DFT results

WTiSi₂C₄ (P3m1, No. 156), (11-20) surface plane, 7.9 Å film by rev-vdW-DF2 => workfunction 4.5 eV
scheelite-type ScVO₄, (001) surface plane, 13.2 Å film by SevenNet-0+D3(BJ) (machine-learned potential) => γ_surf 0.7 J/m^2
LaBr₃, slab model of the (0001) surface, about 11 Å thick by HSE06 => valence band maximum below the vacuum level 7.2 eV
Y₃PtPd₂In₃ (P31m, No. 157), neutral yttrium monovacancy, 27-atom cell, from the pure elements by HSE06 (remark: doubtful: it includes the strain energy of another functional's geometry) => E_f 3.4 eV
V₃Cr₃Ge₂ (R32, No. 155), (10-10) surface plane, 7.5 Å film by PBEsol => mean distance to the closest neighbouring atom 2.301 Å, vertical distance between the film's topmost and bottommost nuclei 6.168 Å, minimum interatomic distance 2.136 Å
Hf₃Ni₄Ge₂Si₂ (C2/m, No. 12), silicon-site indium, 1 in 6 by PBEsol => energy of substitution 2.3 eV
Sc2Ir6B (Fm-3m) by r2SCAN+rVV10 => N(E) within ~0.4 eV of E_F 0.452 states/eV per atom
ordered InP₀.₂₅As₀.₅Sb₀.₂₅ (I-42m, No. 121), (100) surface plane, 6.1 Å film by HSE06 (remark: doubtful: it includes the strain energy of another functional's geometry) => γ_surf 0.7 J/m^2
MgIn₅O₈ (F-43m, No. 216) by PBEsol => reflectivity at 589 nm 2.924 %, refractive index at 589 nm 1.364, extinction coefficient k at 589 nm 0.178, refractive index at 193 nm 2.106, extinction coefficient k at 193 nm 0.937
K₆InTe₄Cl (P6₃mc, No. 186), tellurium-site bismuth (4-fold site), 1 in 16 by r²SCAN => calculated max. energy gap near E_F 1.666 eV, calculated energy gap between occupied and unoccupied states 0.000 eV
LaCuO₃ (R-3c, No. 167), lanthanum-site magnesium, 25% Mg by HISS+SOC => N(E) within ~0.4 eV of E_F 0.162 states/eV per atom
ScGe2 (C2/c) by r²SCAN => lattice parameter along the a axis 3.865 Å, b-axis length 15.09 Å, lattice parameter c 3.786 Å
InGa₅N₅Sb (P3m1, No. 156), neutral interstitial fluorine, 36-atom cell, from the pure elements by SOGGA (remark: doubtful: it includes the strain energy of another functional's geometry) => E_f -3.6 eV
WMoGeSi3 (P4mm), neutral Mo-on-W antisite, 24-atom cell by optB88-vdW => N(E) within ~0.4 eV of E_F 0.154 states/eV per atom
Ti₅Ta₃N₄ (P4mm, No. 99), titanium-site zirconium (site 1 of 5), 1 in 20 by BEEF-vdW => N(E) within ~0.4 eV of E_F 0.736 states/eV per atom
Ca₂Pd₂Cu, slab model of the (100) surface, about 7 Å thick (on the ordered crystal's own axes), with Ba for the outermost Ca by mBEEF => N(E) within ~0.2 eV of E_F 0.356 states/eV per atom
Y₄RuPt₃ (P4/mmm, No. 123), (110) surface plane, 9.7 Å film by r²SCAN => mean distance to the closest neighbouring atom 2.863 Å, vertical distance between the film's topmost and bottommost nuclei 7.422 Å, minimum interatomic distance 2.741 Å
Hf₂Si (I4/mcm, No. 140) by MN15-L => N(E) within ~0.4 eV of E_F 0.405 states/eV per atom
Ni₂CuAl₂ (R3m, No. 160) by HSE06 => calculated band gap 0.0 eV
Ta2WSe2Te4 (P3m1), As substituting for Se (site 1 of 2), 1 in 8 by HSEsol (remark: doubtful: the cells may differ in a second way, such as a distortion that only some of them made, so their differences needn't come from the stated change) => N(E) within ~0.4 eV of E_F 0.423 states/eV per atom
PbClI (P4/nmm, No. 129), (100) surface plane, 9.5 Å film by r²SCAN => valence band maximum below the vacuum level 6.8 eV
Pt2Al3 (P-3m1), V substituting for Al (11-fold site), 1 in 27 by HSE06 => energy of substitution 1.2 eV
TaWRu6 (P4/mmm), neutral Ta vacancy, 32-atom cell by r2SCAN+rVV10 => N(E) within ~0.4 eV of E_F 1.093 states/eV per atom
Ta6NbN7 (Amm2), neutral N interstitial, 28-atom cell, from the pure elements by r2SCAN+SOC => E_f 5.4 eV